Q: What does vdW-DF-cx give for Br2Cl2CsInRb2 (space group P2/m, No. 10)?
A: The conduction-band effective mass is 0.72 m₀.

Task: estimate the MVS result for K2LiSb (space group F-43m, No. 216).
Answer: conduction-band effective mass 0.22 m₀

Q: What does PBEsol give for CaO3Zr (space group R-3c, No. 167)?
A: The conduction-band effective mass is 0.70 m₀.

Task: estimate the r2SCAN-L result for BeCd2MgSeTe3 (space group Cm, No. 8).
Answer: conduction-band effective mass 0.16 m₀

Q: What does WC give for Ag2LuSe6Sr2Y (space group Cm, No. 8)?
A: The conduction-band effective mass is 0.39 m₀.

Task: estimate the r2SCAN+D3(BJ)-ATM result for AsAuKRb (space group P21/m, No. 11).
Answer: conduction-band effective mass 0.32 m₀

Task: estimate the SCAN+rVV10 result for K3LiO2Rb2Te (space group Pmm2, No. 25).
Answer: conduction-band effective mass 0.43 m₀

Task: estimate the OFR2 result for RhTeY (space group F-43m, No. 216).
Answer: conduction-band effective mass 0.15 m₀

Q: What does PBEsol give for Al2Cu2OS3 (space group Pm, No. 6)?
A: The conduction-band effective mass is 0.29 m₀.

Q: What does PBEsol give for As2Ba2O7 (space group Imma, No. 74)?
A: The conduction-band effective mass is 0.30 m₀.

Q: What does r2SCAN+D4 give for MgO6Zn5 (space group P31m, No. 157)?
A: The conduction-band effective mass is 0.23 m₀.

Task: estimate the r2SCAN+rVV10 result for ZnGeS2 (space group P3m1).
Answer: conduction-band effective mass 0.35 m₀

Task: estimate the PBEsol result for Ba2GaVO6 (space group Fm-3m).
Answer: conduction-band effective mass 1.56 m₀

Q: What does PBEsol give for MgO4W (space group I41/a, No. 88)?
A: The conduction-band effective mass is 1.55 m₀.

Task: estimate the r²SCAN result for Ca2Mg4Te3S3 (space group C2/m).
Answer: conduction-band effective mass 0.46 m₀

Q: What does MGGAC give for B3N2P (space group I-4m2, No. 119)?
A: The conduction-band effective mass is 0.45 m₀.

Task: estimate the PBEsol+U result for Cu2LaLuO2Se2 (space group P4mm, No. 99).
Answer: conduction-band effective mass 0.22 m₀

Q: What does r²SCAN give for ordered Hf0.5Zr0.5RhSb (space group R3m, No. 160)?
A: The conduction-band effective mass is 1.54 m₀.

Task: estimate the r²SCAN result for AlBiCa2O6 (space group R3, No. 146).
Answer: conduction-band effective mass 0.60 m₀

Task: estimate the mTASK result for Li2ZnSi (space group F-43m).
Answer: conduction-band effective mass 0.45 m₀

Q: What does PBEsol give for I5In2K3 (space group C2/m, No. 12)?
A: The conduction-band effective mass is 0.55 m₀.

Task: estimate the r²SCAN result for Rb2TlPO4 (space group I-42m).
Answer: conduction-band effective mass 1.88 m₀

Task: estimate the TASK result for ordered Cd0.25Hg0.25Zn0.5Te0.5Se0.5 (space group Cm, No. 8).
Answer: conduction-band effective mass 0.11 m₀

Task: estimate the SCAN+rVV10 result for MgCdZn5S7 (space group R3m).
Answer: conduction-band effective mass 0.20 m₀

Q: What does HSE06 give for ordered Cs0.75Rb0.25HSe (space group P1, No. 1)?
A: The conduction-band effective mass is 0.36 m₀.

Task: estimate the r²SCAN result for ordered Rb0.5K0.5Se0.5S0.5 (space group P3m1, No. 156).
Answer: conduction-band effective mass 0.41 m₀

Task: estimate the PBEsol result for Ga5InP6 (space group P3m1, No. 156).
Answer: conduction-band effective mass 0.18 m₀

Q: What does r²SCAN give for BaSr3Au2O4I2 (space group Cm) (remark: doubtful)?
A: The conduction-band effective mass is 0.63 m₀.

Task: estimate the LDA result for SrCa2O3 (space group P-3m1).
Answer: conduction-band effective mass 0.54 m₀

Task: estimate the r²SCAN result for Na2TlTaSe4 (space group I-42m).
Answer: conduction-band effective mass 1.04 m₀

Task: estimate the PBEsol+D3(BJ) result for Br2Cd3ClSb (space group Pm, No. 6).
Answer: conduction-band effective mass 0.14 m₀

Task: estimate the PBEsol result for BrCl2H3I3K3 (space group P1, No. 1).
Answer: conduction-band effective mass 0.39 m₀